Benchmark for defect chalcopyrite HgGa2S4

Lattice constant c. Calculations give 10.31 Å with PBE0, 10.19 Å with r2SCAN+rVV10, 10.32 Å with HSE, 10.26 Å with r²SCAN, 10.23 Å with vdW-DF-cx, 10.43 Å with BEEF-vdW, 10.41 Å with GGA-PBE, 10.3 Å with rev-vdW-DF2, 10.19 Å with r2SCAN+D3, 10.26 Å with PBE+D3, 10.22 Å with r2SCAN0, 10.23 Å with GGA-PBEsol, 10.28 Å with vdW-DF3-opt2 and 10.14 Å with DFT-LDA. Experiment gives 10.23 Å (defect chalcopyrite, 298 K) and 10.239 Å (CdGa2S4 type).